formula  space group  functional  remark  SrClBr–CaClBr mixing energy (P21/m endmembers as reference) [meV atom⁻¹]
ordered Sr0.25Ca0.75ClBr  Cm, #8  HSE06  doubtful: it includes the strain energy of another functional's geometry  3.688